First-principles data

* Ta₂W₃Mo₂, slab model of the (101̄1) surface, slab thickness of about 11 Å, surface indexed in the ordered cell: DFT (PBEsol) average DOS within approximately ±0.2 eV of the Fermi level 0.728 states/eV per atom
* cobalt monoboride (CoB) (Pnma), (110)-oriented surface, 5.2 Å thick film: DFT (PBEsol) average DOS within approximately ±0.2 eV of the Fermi level 0.750 states/eV per atom
* BaSrMgPd (R3m), (11-20) surface, 9.1 Å film: hybrid DFT (HSE06) average DOS within approximately ±0.2 eV of the Fermi level 0.554 states/eV per atom
* La3RhNi2Sn3, (10-10) film, about 13 Å thick (on the ordered crystal's own axes), with Y for the outermost La: DFT (PBEsol) average DOS within approximately ±0.2 eV of the Fermi level 0.591 states/eV per atom
* Pt₄CuAl₃(100) (Fmmm), 9.9 Å thick film: SG4 (remark: doubtful) average DOS within approximately ±0.2 eV of the Fermi level 0.390 states/eV per atom
* Mo₈Cr(100) (I4/mmm), 9.3 Å thick film: DFT (PBEsol) average DOS within approximately ±0.2 eV of the Fermi level 0.842 states/eV per atom
* ordered Hf₀.₅Ti₀.₅N (R3̄m): r2SCAN+SOC average DOS within approximately ±0.2 eV of the Fermi level 0.392 states/eV per atom, average electron speed at the Fermi level 6.467 10⁵ m/s
* YPd₅Al₂(100) (I4/mmm), 10.2 Å thick film: BEEF-vdW average DOS within approximately ±0.2 eV of the Fermi level 0.417 states/eV per atom
* Sr₂Ag₂In (C2/c): r2SCAN+rVV10 average DOS within approximately ±0.2 eV of the Fermi level 0.597 states/eV per atom
* Pd₂AgSn₄(101̄1) (R3̄m), 11.2 Å thick film: hybrid DFT (HSE06) average DOS within approximately ±0.2 eV of the Fermi level 0.276 states/eV per atom
* TaV₅C₆(010) (C2/m), 8.9 Å thick film: hybrid DFT (HSE06) average DOS within approximately ±0.2 eV of the Fermi level 0.292 states/eV per atom
* MnPd₄(110) (I4/m), 4.3 Å thick film: hybrid DFT (HSE06) (remark: not the ground state) average DOS within approximately ±0.2 eV of the Fermi level 0.235 states/eV per atom, spin polarization around the Fermi energy 36.09 %, maximum spin magnetic moment on a single atom 4.497 μB